DFT results

optPBE-vdW run on In2AlF6 (C2/m, #12) finished: mean density of states in a window of roughly ±0.4 eV centred on E_F = 0.059 states/eV per atom
DFT-LDA run on Pt2In3 (C2/m, #12) finished: mean density of states in a window of roughly ±0.4 eV centred on E_F = 0.259 states/eV per atom
HSE12s run on Ti6CO2 (Pnnm, #58), neutral interstitial C (C_i), simulation box of 36 atoms (remark: doubtful: a label or description may not fit the structure that was computed) finished: mean density of states in a window of roughly ±0.4 eV centred on E_F = 0.441 states/eV per atom
OFR2 run on Sc4GaN3 (P6_3/mmc, #194), S atom occupying a N lattice site (SN) (site 1 of 2), dopant: S, 4.17% finished: mean density of states in a window of roughly ±0.4 eV centred on E_F = 0.232 states/eV per atom
DFT (PBEsol) run on Y2TiNbSi2 (P-4m2, #115) finished: mean density of states in a window of roughly ±0.4 eV centred on E_F = 0.879 states/eV per atom, spin polarisation near the Fermi level = 3.10 %, largest atomic spin magnetic moment = 0.098 μB
HSE06 hybrid DFT run on ordered W0.5Mo0.5 (R3, #146), neutral O in an interstitial position (O_i), simulation box of 32 atoms finished: mean density of states in a window of roughly ±0.4 eV centred on E_F = 0.397 states/eV per atom
OFR2 run on Sr3Ta2TiO9 (P-3m1, #164) finished: mean density of states in a window of roughly ±0.4 eV centred on E_F = 0.225 states/eV per atom
r2SCAN+SOC run on NiAs-type scandium monotelluride, Hf atom occupying a Sc lattice site (HfSc), on 1 of 24 sublattice sites finished: mean density of states in a window of roughly ±0.4 eV centred on E_F = 0.757 states/eV per atom
r2SCAN meta-GGA run on Ca2PdNiAs4 (Pm, #6) finished: mean density of states in a window of roughly ±0.4 eV centred on E_F = 0.365 states/eV per atom
HSE06 hybrid DFT run on Mn2Pd3Ag6 (C2/m, #12) finished: mean density of states in a window of roughly ±0.4 eV centred on E_F = 0.270 states/eV per atom, spin polarisation near the Fermi level = -13.42 %, largest atomic spin magnetic moment = 4.535 μB
GFN1-xTB (tight binding) run on Ge4Si5C3 (P3m1, #156), neutral Si-site vacancy (VSi) (site 2 of 5), simulation box of 48 atoms finished: mean density of states in a window of roughly ±0.4 eV centred on E_F = 0.232 states/eV per atom
DFT (PBEsol) run on YPt2Pd3 (R-3m, #166) finished: mean density of states in a window of roughly ±0.4 eV centred on E_F = 0.805 states/eV per atom, Voigt–Reuss–Hill shear modulus = 62.95 GPa, Hill Young's modulus E_H = 169.7 GPa, elastic modulus C11 = 293.0 GPa, elastic modulus C12 = 144.9 GPa, elastic modulus C13 = 127.0 GPa
HSE06 hybrid DFT run on Ru2B3 (P6_3/mmc, #194) finished: mean density of states in a window of roughly ±0.4 eV centred on E_F = 0.150 states/eV per atom
r2SCAN+rVV10 run on Ru2IrCuAl4 (P4/mmm), neutral Ir vacancy, 32-atom cell finished: mean density of states in a window of roughly ±0.4 eV centred on E_F = 0.289 states/eV per atom
r2SCAN+rVV10 run on NbWMo2Co12 (Imm2, #44), neutral Co-site vacancy (VCo) (site 2 of 6), simulation box of 32 atoms (remark: doubtful) finished: mean density of states in a window of roughly ±0.4 eV centred on E_F = 0.688 states/eV per atom, spin polarisation near the Fermi level = -6.67 %, total spin moment per cell = 11.46 μB, largest atomic spin magnetic moment = 1.238 μB
rev-vdW-DF2 run on Nb2Mo2S7Se (P3m1), neutral S vacancy (site 6 of 7), 36-atom cell finished: mean density of states in a window of roughly ±0.4 eV centred on E_F = 0.456 states/eV per atom
r2SCAN+D3(BJ)-ATM run on Mg3Rh3Ge (R-3m), neutral Mg vacancy, 28-atom cell finished: mean density of states in a window of roughly ±0.4 eV centred on E_F = 0.281 states/eV per atom
DFT (PBEsol) run on CaAuBi (Cmc2_1, #36), Cd atom occupying an Au lattice site (CdAu), on 1 of 8 sublattice sites finished: mean density of states in a window of roughly ±0.4 eV centred on E_F = 0.325 states/eV per atom
r2SCAN meta-GGA run on monoclinic tungsten diphosphide, neutral P-site vacancy (VP) (6-fold site), simulation box of 36 atoms finished: mean density of states in a window of roughly ±0.4 eV centred on E_F = 0.391 states/eV per atom
r2SCAN meta-GGA run on L10 VIr (P4/mmm), Ni substituting for V, 1 in 16 finished: mean density of states in a window of roughly ±0.4 eV centred on E_F = 0.927 states/eV per atom, spin polarisation near the Fermi level = 0.92 %, largest atomic spin magnetic moment = 1.102 μB
r2SCAN meta-GGA run on Pd5AuAl6 (P2/m), In substituting for Pd (site 2 of 3), 1 in 20 finished: mean density of states in a window of roughly ±0.4 eV centred on E_F = 0.240 states/eV per atom
HSE06 hybrid DFT run on Zr3GaN (Cmcm, #63) finished: mean density of states in a window of roughly ±0.4 eV centred on E_F = 0.420 states/eV per atom
mBEEF run on CuInGa4O8 (F-43m, #216) finished: mean density of states in a window of roughly ±0.4 eV centred on E_F = 0.475 states/eV per atom, spin polarisation near the Fermi level = -12.40 %, largest atomic spin magnetic moment = 0.076 μB
HISS run on CaScPt2Ga2 (P-3m1, #164), neutral antisite Sc on the Pt sublattice (ScPt), simulation box of 36 atoms finished: mean density of states in a window of roughly ±0.4 eV centred on E_F = 0.442 states/eV per atom
r2SCAN meta-GGA run on Sc2ZnAl3 (P6_3/mmc, #194) finished: mean density of states in a window of roughly ±0.4 eV centred on E_F = 0.644 states/eV per atom
DFT (PBEsol) run on Au5Sn (R32), Sc substituting for Sn, 1 in 4 finished: mean density of states in a window of roughly ±0.4 eV centred on E_F = 0.311 states/eV per atom
DFT-LDA run on Y3MnAl3Si2 (P-62m, #189), Sc atom occupying an Y lattice site (ScY), on 1 of 9 sublattice sites (remark: not the ground state) finished: mean density of states in a window of roughly ±0.4 eV centred on E_F = 0.541 states/eV per atom, spin polarisation near the Fermi level = -45.60 %, total spin moment per cell = 4.918 μB, largest atomic spin magnetic moment = 2.052 μB
HSE06 hybrid DFT run on Cu3AsS4 (P-43m), Mo substituting for As, 1 in 4 (remark: doubtful: a missing or small moment may come from starting with too little spin, or none) finished: mean density of states in a window of roughly ±0.4 eV centred on E_F = 0.244 states/eV per atom
DFT-LDA run on Ca4La2As3O2 (I4/mmm, #139) finished: mean density of states in a window of roughly ±0.4 eV centred on E_F = 0.239 states/eV per atom
r2SCAN meta-GGA run on La2AuGe (P4/mmm, #123), Pt atom occupying an Au lattice site (PtAu), on 1 of 8 sublattice sites finished: mean density of states in a window of roughly ±0.4 eV centred on E_F = 0.729 states/eV per atom
HSE12s run on Ca2ZrPd9 (P4/mmm, #123) finished: mean density of states in a window of roughly ±0.4 eV centred on E_F = 0.284 states/eV per atom
r2SCAN meta-GGA run on B2 VRu (Pm-3m, #221), Cr atom occupying a vanadium lattice site (Cr_V), on 1 of 16 sublattice sites finished: mean density of states in a window of roughly ±0.4 eV centred on E_F = 0.963 states/eV per atom, spin polarisation near the Fermi level = 56.37 %, total spin moment per cell = 14.4 μB, largest atomic spin magnetic moment = 3.143 μB